Calculated properties

Formula, Space group, Case, observed, Method, Remark, Result
CuAu-ordered GaInP2, No. 115, -, -, DFT-PBE, -, a-axis lattice constant 4.042 Å; c-axis lattice parameter 5.765 Å
O2Si, No. 82, -, "O2Si (amorphous, fused quartz glass): density 2.2 g/cm³ (293 K)", DFT-PBE, -, a-axis lattice constant 8.839 Å; c-axis lattice parameter 5.060 Å; volumetric mass density 2.019 g/cc; average nearest-neighbor distance 1.635 Å; minimum distance between any two atoms 1.633 Å
CdHgSe2, P-4m2, "Al substituting for Hg, under +0.5% of biaxial strain in the (001) plane, 25% Al", -, DFT-PBE, -, a-axis lattice constant 4.435 Å; c-axis lattice parameter 6.102 Å; mean dopant–neighbour distance over the 4 closest atoms 2.495 Å; atomic volume change ΔΩ/Ω0 -1.288 %
AuNa3S2, No. 167, "manganese incorporated on the gold sublattice, site fraction 1/4", -, DFT-PBEsol, -, a-axis lattice constant 7.646 Å; c-axis lattice parameter 16.50 Å; mean dopant–neighbour distance over the 2 closest atoms 2.195 Å; atomic volume change ΔΩ/Ω0 0.697 %
bcc Ta, -, -, "a = 3.306 Å (cubic, powder), density 16600 kg/m³ (at STP)", DFT-PBEsol, -, a-axis lattice constant 3.282 Å; volumetric mass density 17.00 g/cc; average nearest-neighbor distance 2.843 Å; minimum distance between any two atoms 2.843 Å
Pb2SeTe, P-1, "As substituting for Se, 1 in 8", -, DFT-r2SCAN, "doubtful: the cells may differ in a second way, such as a distortion that only some of them made, so their differences needn't come from the stated change", a-axis lattice constant 4.478 Å; unit cell dimension b 7.786 Å; c-axis lattice parameter 7.767 Å; atomic volume change ΔΩ/Ω0 -0.685 %
AlN3Sc2, No. 11, -, -, DFT (LDA), -, a-axis lattice constant 4.365 Å; unit cell dimension b 4.342 Å; c-axis lattice parameter 6.745 Å
hcp Ni, No. 194, -, "a = 2.5, c = 4.09 Å (α, hcp); Ni (fcc, Fm-3m): density 8.9 g/cm³ (298 K)", DFT-PBE, -, a-axis lattice constant 2.483 Å; c-axis lattice parameter 4.087 Å; volumetric mass density 8.931 g/cc; average nearest-neighbor distance 2.483 Å; minimum distance between any two atoms 2.483 Å
FeIn2S4, No. 141, "bromine incorporated on the sulfur sublattice, site fraction 1/16", -, DFT-PBEsol, -, a-axis lattice constant 7.459 Å; c-axis lattice parameter 10.56 Å; average distance from the dopant atom to the nearest neighboring atom 2.450 Å; atomic volume change ΔΩ/Ω0 1.480 %
N3Sc2Y, No. 12, -, -, DFT-PBE, -, a-axis lattice constant 5.699 Å; unit cell dimension b 9.875 Å; c-axis lattice parameter 5.693 Å; volumetric mass density 4.856 g/cc; average nearest-neighbor distance 2.287 Å; cell angle beta (conventional cell) 109.5 °
Al3GaP4, No. 215, -, -, DFT-PBE, -, a-axis lattice constant 5.505 Å
Al3AsGa3P5, No. 1, "zinc incorporated on the aluminum sublattice (next to 2 As and 2 P), site fraction 1/6", -, DFT-PBE, -, a-axis lattice constant 3.871 Å; unit cell dimension b 6.819 Å; c-axis lattice parameter 10.40 Å; mean dopant–neighbour distance over the 4 closest atoms 2.409 Å; atomic volume change ΔΩ/Ω0 -0.273 %
Cd2HgMg2Se4Te, No. 5, -, -, DFT-r2SCAN, -, a-axis lattice constant 13.71 Å; unit cell dimension b 6.163 Å; c-axis lattice parameter 9.728 Å; volumetric mass density 5.219 g/cc; average nearest-neighbor distance 2.622 Å; cell angle beta (conventional cell) 134.7 °
FeLiP, No. 129, "cadmium incorporated on the lithium sublattice, with 12.5% cadmium", -, DFT-PBEsol, -, a-axis lattice constant 3.678 Å; c-axis lattice parameter 5.817 Å; mean dopant–neighbour distance over the 9 closest atoms 2.764 Å; atomic volume change ΔΩ/Ω0 1.521 %
HfN4Ti3, No. 166, -, -, DFT-PBEsol, -, a-axis lattice constant 3.037 Å; c-axis lattice parameter 29.56 Å
rocksalt SnTe, No. 225, "arsenic incorporated on the tellurium sublattice, site fraction 1/16", -, DFT-PBEsol, -, a-axis lattice constant 6.247 Å; mean dopant–neighbour distance over the 6 closest atoms 2.945 Å; atomic volume change ΔΩ/Ω0 -2.119 %
LuO3Y, No. 156, "zirconium incorporated on the lutetium sublattice, (0001)-oriented, in-plane biaxial strain of +1%, 1 of 6 sites doped", -, DFT-PBEsol, -, a-axis lattice constant 3.619 Å; c-axis lattice parameter 5.619 Å; mean dopant–neighbour distance over the 4 closest atoms 2.127 Å; atomic volume change ΔΩ/Ω0 -0.598 %
Br3Sb, No. 12, "chlorine incorporated on the bromine sublattice (site 2 of 2), site fraction 1/24", -, PBE+D3(BJ), -, a-axis lattice constant 6.980 Å; unit cell dimension b 12.06 Å; c-axis lattice parameter 6.805 Å; mean dopant–neighbour distance over the 2 closest atoms 2.696 Å; atomic volume change ΔΩ/Ω0 -0.392 %
AsCaIn, No. 160, -, -, DFT-PBEsol, -, a-axis lattice constant 4.111 Å; c-axis lattice parameter 16.38 Å; volumetric mass density 4.775 g/cc; average nearest-neighbor distance 2.832 Å; average distance from As to its 7 nearest neighbors 2.981 Å
β-Li3O4P, No. 31, "silicon incorporated on the phosphorus sublattice, site fraction 1/4", -, DFT-PBE, -, a-axis lattice constant 6.162 Å; unit cell dimension b 5.317 Å; c-axis lattice parameter 4.911 Å; mean dopant–neighbour distance over the 4 closest atoms 1.644 Å; atomic volume change ΔΩ/Ω0 1.293 %
Sc4InN5, Immm, -, -, DFT-PBE, -, a-axis lattice constant 3.222 Å; unit cell dimension b 4.546 Å; c-axis lattice parameter 16.04 Å; volumetric mass density 5.154 g/cc; average nearest-neighbor distance 2.239 Å; minimum distance between any two atoms 2.213 Å
Mo2S8TaTi, No. 25, "chlorine incorporated on the sulfur sublattice (next to 1 Mo and 2 Ti), site fraction 1/32", -, r²SCAN+D3(BJ), -, a-axis lattice constant 3.238 Å; unit cell dimension b 12.17 Å; c-axis lattice parameter 5.660 Å; mean dopant–neighbour distance over the 3 closest atoms 2.501 Å; atomic volume change ΔΩ/Ω0 0.131 %
NbS4Sb, No. 187, "tungsten incorporated on the niobium sublattice, site fraction 1/4", -, PBE+D3(BJ), -, a-axis lattice constant 3.389 Å; c-axis lattice parameter 12.07 Å; mean dopant–neighbour distance over the 6 closest atoms 2.444 Å; atomic volume change ΔΩ/Ω0 -0.746 %
GeHfO6Zn2, No. 146, "niobium incorporated on the germanium sublattice, site fraction 1/4", -, DFT-PBEsol, -, a-axis lattice constant 5.168 Å; c-axis lattice parameter 13.88 Å; mean dopant–neighbour distance over the 6 closest atoms 2.024 Å; atomic volume change ΔΩ/Ω0 2.162 %
Bi2GeTe4, No. 160, "gold incorporated on the germanium sublattice, site fraction 1/4", -, rVV10, -, a-axis lattice constant 4.418 Å; c-axis lattice parameter 42.16 Å; mean dopant–neighbour distance over the 3 closest atoms 2.748 Å; atomic volume change ΔΩ/Ω0 -0.512 %
hcp Mg, No. 194, "silver at a substitutional site, site fraction 1/36", -, DFT-PBEsol, "doubtful: the k-mesh, or the interpolation on it, may be too coarse", a-axis lattice constant 3.168 Å; c-axis lattice parameter 5.093 Å
HfO2, No. 137, "fluorine incorporated on the oxygen sublattice, 6.25% F-doped, under -3% (001) epitaxial strain", -, DFT-PBEsol, -, a-axis lattice constant 3.446 Å; c-axis lattice parameter 5.207 Å; mean dopant–neighbour distance over the 2 closest atoms 2.092 Å; atomic volume change ΔΩ/Ω0 -0.042 %
Al5NbTi2, No. 25, -, -, DFT-PBEsol, -, a-axis lattice constant 3.880 Å; unit cell dimension b 3.998 Å; c-axis lattice parameter 8.116 Å
AlN2Sc, No. 164, "titanium incorporated on the scandium sublattice (site 1 of 2), site fraction 1/12", -, DFT-r2SCAN, -, a-axis lattice constant 3.015 Å; c-axis lattice parameter 14.82 Å; mean dopant–neighbour distance over the 6 closest atoms 2.124 Å; atomic volume change ΔΩ/Ω0 -0.943 %
BaO6SrTi2, No. 99, "hafnium incorporated on the titanium sublattice (6-fold site), site fraction 1/6", -, DFT-PBE, -, a-axis lattice constant 4.008 Å; c-axis lattice parameter 8.165 Å; mean dopant–neighbour distance over the 6 closest atoms 2.084 Å; atomic volume change ΔΩ/Ω0 2.008 %
GaAlSb2, R3m, -, -, DFT-PBEsol, -, a-axis lattice constant 4.343 Å; c-axis lattice parameter 21.27 Å; volumetric mass density 4.877 g/cc; average nearest-neighbor distance 2.655 Å; minimum distance between any two atoms 2.650 Å
CoPtSi2, No. 26, -, -, DFT-r2SCAN, -, a-axis lattice constant 3.381 Å; unit cell dimension b 5.913 Å; c-axis lattice parameter 5.275 Å; volumetric mass density 9.769 g/cc; average nearest-neighbor distance 2.286 Å; minimum distance between any two atoms 2.253 Å